Computed values

Calculations on an In atom (neighbours O at 2.17, 2.23, 2.23, 2.26, 2.27, 2.28 and 2.42 Å; nearest metal Ga at 3.07 Å; 4.16 Å from the defect) at an O vacancy (charge +1; the missing O was bonded to 1 In, 1 Ga and 1 Zn; nearest metals Zn at 1.8 Å, In at 1.9 Å, Ga at 2.4 Å, Zn at 3.0 Å and In at 3.3 Å) in amorphous In-Ga-Zn oxide (In:Ga:Zn = 2:1:2) with LAK on r2SCAN geometries (remark: a learned potential made the glass; this form is never the stable one in HSE06) yield a s contribution to the local spin moment in the PAW sphere of 0.002 electrons, a l = 1 projected spin population in the atom's PAW augmentation sphere of 0.001 electrons and a d-orbital spin population in the atom's PAW sphere of 0.000 electrons.

With HSE06 on r2SCAN geometries, we obtain for an O atom (neighbours Ga at 1.85 Å (which has 4 O), Zn at 1.93 Å (3 O), Zn at 2.07 Å (4 O), Zn at 2.14 Å (4 O); 2.88 Å from the defect) at interstitial H (charge 0; as H on metal; nearest metals Zn at 1.7 Å, Zn at 1.9 Å, Ga at 3.1 Å, Zn at 3.4 Å and Ga at 3.6 Å) in amorphous Ga-Zn oxide (Ga:Zn = 1:1) (remark: a learned potential made the glass; the structure isn't a minimum in HSE06; this form is never the stable one in HSE06) a s contribution to the local spin moment in the PAW sphere of 0.002 electrons and a l = 1 projected spin population in the atom's PAW augmentation sphere of 0.046 electrons.

Calculations on an O atom (neighbours In at 2.14 Å (which has 6 O), In at 2.17 Å (4 O), Zn at 2.20 Å (5 O), In at 2.21 Å (6 O); 3.76 Å from the defect) at an O vacancy holding one H (charge 0; as H on metal; the missing O was bonded to 3 In and 1 Ga; nearest metals In at 2.0 Å, Ga at 2.1 Å, In at 2.2 Å, In at 2.3 Å and Zn at 3.2 Å) in a-InGaZnO (In:Ga:Zn = 3:1:2) with LAK on r2SCAN geometries (remark: a learned potential made the glass; it may ionize in a larger cell; this form is never the stable one in HSE06) yield a s contribution to the local spin moment in the PAW sphere of 0.004 electrons and a l = 1 projected spin population in the atom's PAW augmentation sphere of 0.051 electrons.

With r2SCAN meta-GGA, we obtain for an In atom (neighbours O at 2.08, 2.10, 2.11, 2.13 and 2.32 Å; nearest metal Ga at 3.14 Å; 3.81 Å from the defect) at an O vacancy (charge +1; the missing O was bonded to 1 In, 1 Ga and 2 Zn; nearest metals Ga at 1.6 Å, In at 2.1 Å, Zn at 2.5 Å, Zn at 2.5 Å and Zn at 3.7 Å) in a-InGaZnO4 (cooling rate 3 K/ps) (remark: a learned potential made the glass; this form is never the stable one in HSE06) a s contribution to the local spin moment in the PAW sphere of 0.004 electrons, a l = 1 projected spin population in the atom's PAW augmentation sphere of 0.000 electrons and a d-orbital spin population in the atom's PAW sphere of 0.000 electrons.

Calculations on a Zn atom (neighbours O at 1.92, 1.97, 2.00 and 2.18 Å; H at 1.72 Å; nearest metal Zn at 2.95 Å; 1.72 Å from the defect) at interstitial H (charge 0; as H on metal; nearest metals Zn at 1.7 Å, Zn at 1.8 Å, In at 2.4 Å, Zn at 3.2 Å and In at 3.3 Å) in a-InZnO (In:Zn = 1:1) with HSE06 on r2SCAN geometries (remark: a learned potential made the glass; the structure isn't a minimum in HSE06; this form is never the stable one in HSE06) yield a s contribution to the local spin moment in the PAW sphere of -0.011 electrons, a l = 1 projected spin population in the atom's PAW augmentation sphere of 0.004 electrons and a d-orbital spin population in the atom's PAW sphere of 0.069 electrons.

With r2SCAN meta-GGA, we obtain for a Ga atom (neighbours O at 1.86, 1.91 and 1.91 Å; H at 1.95 Å; nearest metal Ga at 2.96 Å; 1.69 Å from the defect) with the most spin in its sphere at an O vacancy holding one H (charge 0; as H on metal; the missing O was bonded to 3 Ga; nearest metals Ga at 1.7 Å, Ga at 2.2 Å, Ga at 2.3 Å, Zn at 3.2 Å and Ga at 3.5 Å) in amorphous Ga-Zn oxide (Ga:Zn = 5:1) (remark: a learned potential made the glass; this form is never the stable one in HSE06) a s contribution to the local spin moment in the PAW sphere of 0.137 electrons, a l = 1 projected spin population in the atom's PAW augmentation sphere of 0.095 electrons and a d-orbital spin population in the atom's PAW sphere of 0.004 electrons.

With LAK on r2SCAN geometries, we obtain for an In atom (neighbours O at 2.08, 2.09, 2.16 and 2.22 Å; nearest metal Ga at 2.95 Å; 2.04 Å from the defect) with the most spin in its sphere at an O vacancy (charge +1; the missing O was bonded to 3 In; nearest metals In at 2.0 Å, In at 2.1 Å, In at 2.5 Å, Zn at 3.4 Å and Ga at 3.5 Å) in a-InGaZnO (In:Ga:Zn = 2:3:1) (remark: a learned potential made the glass; this form is never the stable one in HSE06) a s contribution to the local spin moment in the PAW sphere of 0.088 electrons, a l = 1 projected spin population in the atom's PAW augmentation sphere of 0.062 electrons and a d-orbital spin population in the atom's PAW sphere of 0.005 electrons.

With HSE06 on r2SCAN geometries, we obtain for a Ga atom (neighbours O at 1.87, 1.89, 1.89, 1.91 and 2.16 Å; nearest metal Ga at 2.80 Å; 4.59 Å from the defect) at an O vacancy (charge +1; the missing O was bonded to 3 Ga; nearest metals Ga at 1.7 Å, Ga at 2.3 Å, Ga at 3.1 Å, Ga at 3.3 Å and Ga at 3.6 Å) in amorphous Ga2O3 (a-Ga2O3) (remark: a learned potential made the glass; this form is never the stable one in HSE06) a s contribution to the local spin moment in the PAW sphere of 0.002 electrons, a l = 1 projected spin population in the atom's PAW augmentation sphere of 0.002 electrons and a d-orbital spin population in the atom's PAW sphere of 0.001 electrons.

Calculations on an H atom (no metal; nearest O at 2.12 and 2.59 Å) with the most spin in its sphere at interstitial H (charge 0; as unbonded H; nearest metals Ga at 2.2 Å, Ga at 2.9 Å, Ga at 3.0 Å, Ga at 3.1 Å and Ga at 3.1 Å) in a-InGaO (In:Ga = 1:5) with HSE06 on r2SCAN geometries (remark: a learned potential made the glass; this form is never the stable one in HSE06) yield a s contribution to the local spin moment in the PAW sphere of 0.335 electrons.

Calculations on an In atom (neighbours O at 2.07, 2.10, 2.13, 2.14 and 2.36 Å; nearest metal Ga at 3.13 Å; 4.28 Å from the defect) at an O vacancy (charge +1; the missing O was bonded to 1 In, 1 Ga and 2 Zn; nearest metals Zn at 1.8 Å, In at 2.0 Å, Zn at 2.3 Å, Ga at 2.5 Å and Zn at 3.2 Å) in amorphous In-Ga-Zn oxide (In:Ga:Zn = 1:1:2) with r2SCAN meta-GGA (remark: a learned potential made the glass; it may ionize in a larger cell; this form is never the stable one in HSE06) yield a s contribution to the local spin moment in the PAW sphere of 0.003 electrons, a l = 1 projected spin population in the atom's PAW augmentation sphere of 0.000 electrons and a d-orbital spin population in the atom's PAW sphere of 0.000 electrons.

With LAK on r2SCAN geometries, we obtain for a Zn atom (neighbours O at 1.92, 1.92, 1.96 and 2.00 Å; nearest metal Zn at 2.80 Å; 2.57 Å from the defect) at an O vacancy (charge +1; the missing O was bonded to 2 In, 1 Ga and 1 Zn; nearest metals In at 1.7 Å, Ga at 1.8 Å, Zn at 2.6 Å, In at 2.6 Å and Ga at 3.7 Å) in a-InGaZnO (In:Ga:Zn = 1:3:2) (remark: a learned potential made the glass; this form is never the stable one in HSE06) a s contribution to the local spin moment in the PAW sphere of -0.003 electrons, a l = 1 projected spin population in the atom's PAW augmentation sphere of -0.003 electrons and a d-orbital spin population in the atom's PAW sphere of 0.005 electrons.

With HSE06 on r2SCAN geometries, we obtain for an In atom (neighbours O at 2.13, 2.15, 2.16, 2.19, 2.20 and 2.26 Å; nearest metal Zn at 2.90 Å; 5.13 Å from the defect) at an O vacancy holding one H (charge 0; as H on metal; the missing O was bonded to 1 In and 2 Ga; nearest metals In at 1.5 Å, Ga at 1.8 Å, Zn at 2.3 Å, Ga at 2.8 Å and Zn at 3.7 Å) in amorphous In-Ga-Zn oxide (In:Ga:Zn = 1:2:1) (remark: a learned potential made the glass; this form is never the stable one in HSE06) a s contribution to the local spin moment in the PAW sphere of 0.001 electrons, a l = 1 projected spin population in the atom's PAW augmentation sphere of 0.001 electrons and a d-orbital spin population in the atom's PAW sphere of 0.001 electrons.

With LAK on r2SCAN geometries, we obtain for a Zn atom (neighbours O at 1.93, 2.01, 2.14 and 2.18 Å; nearest metal Zn at 2.96 Å; 2.03 Å from the defect) at an O vacancy (charge +1; the missing O was bonded to 4 Zn; nearest metals Zn at 2.0 Å, Zn at 2.0 Å, Zn at 2.1 Å, Zn at 2.2 Å and Zn at 2.8 Å) in amorphous Ga-Zn oxide (Ga:Zn = 1:5) (remark: a learned potential made the glass; it may ionize in a larger cell; this form is never the stable one in HSE06) a s contribution to the local spin moment in the PAW sphere of 0.003 electrons, a l = 1 projected spin population in the atom's PAW augmentation sphere of 0.003 electrons and a d-orbital spin population in the atom's PAW sphere of 0.008 electrons.

Calculations on an In atom (neighbours O at 2.09, 2.14, 2.14, 2.18, 2.19 and 2.47 Å; nearest metal In at 3.24 Å; 4.74 Å from the defect) at an O vacancy holding one H (charge 0; as H on metal; the missing O was bonded to 2 In and 1 Ga; nearest metals In at 2.0 Å, In at 2.1 Å, In at 3.4 Å, In at 3.5 Å and In at 3.7 Å) in a-InGaO (In:Ga = 3:1) with HSE06 on r2SCAN geometries (remark: a learned potential made the glass; this form is never the stable one in HSE06) yield a s contribution to the local spin moment in the PAW sphere of 0.002 electrons, a l = 1 projected spin population in the atom's PAW augmentation sphere of 0.001 electrons and a d-orbital spin population in the atom's PAW sphere of 0.001 electrons.

Calculations on an In atom (neighbours O at 2.08, 2.11, 2.17, 2.21, 2.28 and 2.47 Å; nearest metal Zn at 3.15 Å; 5.01 Å from the defect) at an O vacancy (charge +1; the missing O was bonded to 3 Ga; nearest metals Ga at 1.7 Å, Ga at 2.0 Å, Ga at 2.1 Å, Ga at 2.8 Å and Ga at 3.4 Å) in a-InGaZnO (In:Ga:Zn = 1:4:1) with HSE06 on r2SCAN geometries (remark: a learned potential made the glass; this form is never the stable one in HSE06) yield a s contribution to the local spin moment in the PAW sphere of 0.006 electrons, a l = 1 projected spin population in the atom's PAW augmentation sphere of 0.002 electrons and a d-orbital spin population in the atom's PAW sphere of 0.001 electrons.

Calculations on an H atom (neighbours Ga at 1.55 Å (which has 3 O); nearest O at 2.74 and 2.85 Å) at an O vacancy holding one H (charge 0; as H on metal; the missing O was bonded to 2 Ga and 2 Zn; nearest metals Ga at 1.8 Å, Zn at 2.6 Å, Zn at 2.8 Å, Zn at 3.3 Å and Ga at 3.4 Å) in a-GaZnO (Ga:Zn = 1:2) with HSE06 on r2SCAN geometries (remark: a learned potential made the glass; this form is never the stable one in HSE06) yield a s contribution to the local spin moment in the PAW sphere of 0.001 electrons.

With HSE06 on r2SCAN geometries, we obtain for a Zn atom (neighbours O at 1.90, 1.93 and 1.99 Å; H at 1.72 Å; nearest metal Zn at 3.17 Å; 1.72 Å from the defect) at interstitial H (charge 0; as H on metal; nearest metals Zn at 1.7 Å, Zn at 1.8 Å, Ga at 2.9 Å, In at 3.0 Å and Zn at 3.1 Å) in a-InGaZnO (In:Ga:Zn = 5:1:6) (remark: a learned potential made the glass; the structure isn't a minimum in HSE06; this form is never the stable one in HSE06) a s contribution to the local spin moment in the PAW sphere of -0.011 electrons, a l = 1 projected spin population in the atom's PAW augmentation sphere of 0.024 electrons and a d-orbital spin population in the atom's PAW sphere of 0.055 electrons.

With r2SCAN meta-GGA, we obtain for an In atom (neighbours O at 2.11, 2.11, 2.12, 2.14 and 2.15 Å; nearest metal Ga at 3.05 Å; 4.4 Å from the defect) at an O vacancy (charge +1; the missing O was bonded to 3 In and 1 Zn; nearest metals Zn at 1.8 Å, In at 2.1 Å, In at 2.2 Å, In at 2.8 Å and Zn at 3.0 Å) in a-InGaZnO (In:Ga:Zn = 5:1:3) (remark: a learned potential made the glass; it may ionize in a larger cell; this form is never the stable one in HSE06) a s contribution to the local spin moment in the PAW sphere of 0.007 electrons, a l = 1 projected spin population in the atom's PAW augmentation sphere of 0.003 electrons and a d-orbital spin population in the atom's PAW sphere of 0.001 electrons.

With LAK on r2SCAN geometries, we obtain for an O atom (neighbours Ga at 1.83 Å (which has 4 O), Ga at 1.85 Å (3 O), Zn at 1.97 Å (4 O); 2.92 Å from the defect) at an O vacancy (charge +1; the missing O was bonded to 1 In, 1 Ga and 2 Zn; nearest metals Ga at 1.8 Å, Zn at 2.0 Å, In at 2.5 Å, Zn at 2.6 Å and Ga at 3.2 Å) in amorphous In-Ga-Zn oxide (In:Ga:Zn = 1:1:4) (remark: a learned potential made the glass; this form is never the stable one in HSE06) a s contribution to the local spin moment in the PAW sphere of 0.003 electrons and a l = 1 projected spin population in the atom's PAW augmentation sphere of 0.059 electrons.

Calculations on an O atom (neighbours Zn at 1.97 Å (which has 4 O), Zn at 2.02 Å (4 O), Zn at 2.03 Å (4 O), In at 2.10 Å (4 O); 3.08 Å from the defect) at an O vacancy (charge +1; the missing O was bonded to 1 In and 3 Zn; nearest metals Zn at 1.7 Å, In at 1.8 Å, Zn at 2.2 Å, Zn at 2.7 Å and In at 3.2 Å) in a-InZnO (In:Zn = 1:2) with HSE06 on r2SCAN geometries (remark: a learned potential made the glass; it may ionize in a larger cell; this form is never the stable one in HSE06) yield a s contribution to the local spin moment in the PAW sphere of 0.009 electrons and a l = 1 projected spin population in the atom's PAW augmentation sphere of 0.076 electrons.

With HSE06 on r2SCAN geometries, we obtain for an O atom (neighbours Ga at 1.93 Å (which has 5 O), In at 2.04 Å (5 O), In at 2.05 Å (5 O); 2.11 Å from the defect) at an O vacancy (charge +1; the missing O was bonded to 3 In; nearest metals In at 2.0 Å, In at 2.1 Å, In at 2.5 Å, Ga at 3.4 Å and In at 3.4 Å) in a-InGaO (In:Ga = 1:1) (remark: a learned potential made the glass; this form is never the stable one in HSE06) a s contribution to the local spin moment in the PAW sphere of 0.005 electrons and a l = 1 projected spin population in the atom's PAW augmentation sphere of 0.039 electrons.

With LAK on r2SCAN geometries, we obtain for a Zn atom (neighbours O at 1.96, 1.99 and 2.05 Å; H at 1.65 Å; nearest metal Zn at 3.02 Å; 1.65 Å from the defect) at an O vacancy holding one H (charge 0; as H on metal; the missing O was bonded to 2 In and 2 Zn; nearest metals Zn at 2.0 Å, In at 2.1 Å, In at 2.4 Å, Zn at 3.0 Å and Zn at 3.1 Å) in a-InZnO (In:Zn = 1:3) (remark: a learned potential made the glass; this form is never the stable one in HSE06) a s contribution to the local spin moment in the PAW sphere of 0.013 electrons, a l = 1 projected spin population in the atom's PAW augmentation sphere of 0.016 electrons and a d-orbital spin population in the atom's PAW sphere of 0.006 electrons.